Simulation summary

Task: estimate the r²SCAN+rVV10 result for bare ZrN(100) following oxygen adsorption, 14.3 × 10¹⁴ cm⁻² O added (simulation cell with a 0.84 nm² cross-section parallel to the surface) (remark: a rebuilt layer, which a real surface needn't reach; from a provisional projection; the slab may be too thin).
Answer: mean ICOHP per O–Zr bond, added O with 3 Zr neighbours -4.46 eV and mean oxygen–zirconium bond order (ICOBI) for added oxygen bound to 3 Zr 0.59